Calculated properties

W3MoO12 in I4mm
functional: DFT-HSE06
computed min. direct gap: 1.448 eV
median optical excitation energy: 5.810 eV